First-principles data

With r2SCAN, we obtain for tetragonal Pr<sub>3</sub>Sm<sub>2</sub>Ge<sub>3</sub> (I4cm) an E<sub>form</sub> of -0.79 eV per atom.
With r2SCAN, we obtain for trigonal Al<sub>2</sub>Ge<sub>3</sub>O<sub>9</sub> (P321) an E<sub>form</sub> of -2.33 eV per atom.
With HSEsol, we obtain for Cs2InAlF6 (Fm-3m) an E<sub>form</sub> of -3.03 eV per atom.
With r2SCAN, we obtain for tetragonal Mg<sub>2</sub>Zn (I4/mcm) an E<sub>form</sub> of -0.08 eV per atom.
With r2SCAN, we obtain for rhombohedral Sr<sub>7</sub>Ir<sub>4</sub>O<sub>15</sub> (R32) an E<sub>form</sub> of -2.07 eV per atom.
Calculations on tetragonal CsTi<sub>4</sub>Ta<sub>6</sub>In<sub>4</sub> (P4/mmm) with PBEsol yield an E<sub>form</sub> of -0.02 eV per atom.
Calculations on orthorhombic TaNbC (Pca2<sub>1</sub>) with r2SCAN yield an E<sub>form</sub> of -0.61 eV per atom.
Calculations on trigonal Zr<sub>3</sub>Ta<sub>6</sub>C<sub>7</sub> (P-31m) with PBEsol yield an E<sub>form</sub> of -0.77 eV per atom.
With r2SCAN, we obtain for monoclinic Li<sub>2</sub>SrCaGa<sub>2</sub>N<sub>4</sub> (P2<sub>1</sub>/c) an E<sub>form</sub> of -0.80 eV per atom.
Calculations on LiB6C (Amm2) with r2SCAN yield an E<sub>form</sub> of -0.27 eV per atom.
Calculations on tetragonal Zr<sub>4</sub>Ge<sub>4</sub>Sb<sub>3</sub>As (P4mm) with r2SCAN yield an E<sub>form</sub> of -0.67 eV per atom.
With vdW-DF-cx, we obtain for trigonal GeSb<sub>4</sub>Se<sub>7</sub> (P-3m1) an E<sub>form</sub> of -0.26 eV per atom.
With r²SCAN+rVV10, we obtain for trigonal CaRu<sub>2</sub>O<sub>6</sub> (P-31m) an E<sub>form</sub> of -1.69 eV per atom.
With r2SCAN, we obtain for hexagonal Y<sub>5</sub>Ge<sub>3</sub>C (P6<sub>3</sub>/mcm) an E<sub>form</sub> of -0.86 eV per atom.
With r2SCAN, we obtain for monoclinic InAlI<sub>3</sub> (P2<sub>1</sub>/c) an E<sub>form</sub> of -0.64 eV per atom.
With r2SCAN, we obtain for rhombohedral W2Ti2KN5 (R-3m) an E<sub>form</sub> of -1.08 eV per atom.